Simulation summary

VW2Mo5 (I4/mmm) / DFT (r2SCAN) / D(EF): 0.47 per eV per atom
scandium trifluoride (ScF3) (P6/mmm, no. 191) / DFT (r2SCAN) / average electron effective mass: 2.30 m₀
ScMgPt2Al2 (P-3m1, no. 164) / DFT (r2SCAN) / n(Sc 3d) per atom summed over filled states: 1.8 / occupied Sc 3d band center relative to the Fermi level: -2.35 eV / n(Pt 5d) per atom summed over filled states: 9.1 / occupied Pt 5d band center relative to the Fermi level: -3.87 eV / n(Al 3p) per atom summed over filled states: 2.5 / occupied Al 3p band center relative to the Fermi level: -3.43 eV
LiYCu2As2 (P-3m1, no. 164) / DFT (r2SCAN) / n(Y 4d) per atom summed over filled states: 2.1 / n(Cu 3d) per atom summed over filled states: 9.7 / occupied Cu 3d band center relative to the Fermi level: -3.59 eV / n(As 4s) per atom summed over filled states: 1.6 / occupied As 4s band center relative to the Fermi level: -12.04 eV / n(As 4p) per atom summed over filled states: 4.3
Fe2Pt8Ga (C2/m, no. 12) / DFT (r2SCAN) / orbital-resolved DOS at EF for Fe 3d (eV⁻¹ per Fe atom): 0.72 / orbital-resolved DOS at EF for Pt 5d (eV⁻¹ per Pt atom): 0.58 / orbital-resolved DOS at EF for Ga 4s (eV⁻¹ per Ga atom): 0.051 / orbital-resolved DOS at EF for Ga 4p (eV⁻¹ per Ga atom): 0.22
B4CO4 (I-4, no. 82) / DFT (r2SCAN) / mean atomic volume: 6.7 Å³/atom
Cu2ZnSiSe4 (I-42m) / DFT (r2SCAN) / copper electric field gradient (Vzz): -1.57 ×10²¹ V/m² / EFG asymmetry parameter η at the Cu site: 0.00 / absolute value of the nuclear quadrupole coupling constant of copper: 8.34 MHz / highest ν_NQR(Cu): 4.17 MHz / zinc electric field gradient (Vzz): 2.58 ×10²¹ V/m² / EFG asymmetry parameter η at the Zn site: 0.00
K3LuV2O8 (P2_1/m, no. 11) / DFT (r2SCAN) / n(K 3p) per atom summed over filled states: 6.0 / occupied K 3p band center relative to the valence band maximum: -11.27 eV / n(Lu 5d) per atom summed over filled states: 1.2 / occupied Lu 5d band center relative to the valence band maximum: -2.46 eV / n(Lu 4f) per atom summed over filled states: 14 / occupied Lu 4f band center relative to the valence band maximum: -1.31 eV
Rb2YbNb2O7 (I4/mmm, no. 139) / DFT (r2SCAN) / Nb–O nearest-neighbor distance: 1.85 Å / Yb–O nearest-neighbor distance: 2.68 Å / Rb–O nearest-neighbor distance: 2.85 Å
MgTeO4 (Cmmm) / r2SCAN shifted to the HSE06 gap / n (E ∥ a, λ = 589 nm): 1.96 / b-axis refractive index at 589 nm: 1.84 / nc(589 nm): 1.96
Cs3WH7 (Fmm2, no. 42) / DFT (r2SCAN) / average Bader volume per Cs atom: 37.6 Å³ / average Bader volume per W atom: 16.8 Å³ / average Bader volume per H atom: 11.4 Å³
beta-Cr3Al9Si / DFT (r2SCAN) / Cr–Al nearest-neighbor distance: 2.45 Å / Cr–Si nearest-neighbor distance: 2.47 Å / Al–Si nearest-neighbor distance: 2.67 Å